Calculations on amorphous Al82Si18 oxide with r2SCAN with HSE06's shift (remark: a learned potential made the glass) yield a computed Tauc gap of 5.82 eV and a real part of the refractive index at 633 nm of 1.641. With r2SCAN with HSE06's shift, we obtain for amorphous Hf62Mg23Zr15 oxynitride with 31% N (remark: a learned potential made the glass) a computed Tauc gap of 3.71 eV and a real part of the refractive index at 633 nm of 2.270. Calculations on non-crystalline Al28.6Si7.3Na4.4O59.7 with r2SCAN with HSE06's shift (remark: a learned potential made the glass) yield a computed Tauc gap of 5.69 eV and a real part of the refractive index at 633 nm of 1.602. With r2SCAN with HSE06's shift, we obtain for amorphous Hf82Si18 oxide (remark: a learned potential made the glass) a computed Tauc gap of 5.68 eV and a real part of the refractive index at 633 nm of 1.996. Calculations on amorphous Si87Ca13 oxynitride with 53% N with r2SCAN with HSE06's shift (remark: a learned potential made the glass) yield a computed Tauc gap of 5.26 eV and a real part of the refractive index at 633 nm of 1.810. With r2SCAN with HSE06's shift, we obtain for amorphous Hf51Al29Ta20 oxide (remark: a learned potential made the glass) a computed Tauc gap of 5.16 eV and a real part of the refractive index at 633 nm of 1.979. With r2SCAN with HSE06's shift, we obtain for non-crystalline Si–B–O–N (32.5 at.% Si, 8.1 at.% B, 23.8 at.% O and 35.6 at.% N) (remark: a learned potential made the glass) a computed Tauc gap of 4.64 eV and a real part of the refractive index at 633 nm of 1.793. Calculations on non-crystalline Ta16.5Hf14.1O69.4 with r2SCAN with HSE06's shift (remark: a learned potential made the glass) yield a computed Tauc gap of 4.84 eV and a real part of the refractive index at 633 nm of 2.098. Calculations on amorphous Zr70Si20Al10 oxide with r2SCAN with HSE06's shift (remark: a learned potential made the glass) yield a computed Tauc gap of 5.31 eV and a real part of the refractive index at 633 nm of 2.012. Calculations on non-crystalline Hf–Al–Zr–La–O–N (15.6 at.% Hf, 10.7 at.% Al, 7.4 at.% Zr, 3.3 at.% La, 54.8 at.% O and 8.2 at.% N) with r2SCAN with HSE06's shift (remark: a learned potential made the glass) yield a computed Tauc gap of 4.32 eV and a real part of the refractive index at 633 nm of 2.076. With r2SCAN with HSE06's shift, we obtain for non-crystalline GeTeSe (atomic ratio Ge:Te:Se = 33:47:20) (remark: a learned potential made the glass; this method failed a lab check: Tauc gap, between like materials) a computed Tauc gap of 0.821 eV. Calculations on non-crystalline Zr13.7Al10.9Hf10.5O64.9 with r2SCAN with HSE06's shift (remark: a learned potential made the glass) yield a computed Tauc gap of 5.26 eV and a real part of the refractive index at 633 nm of 2.032.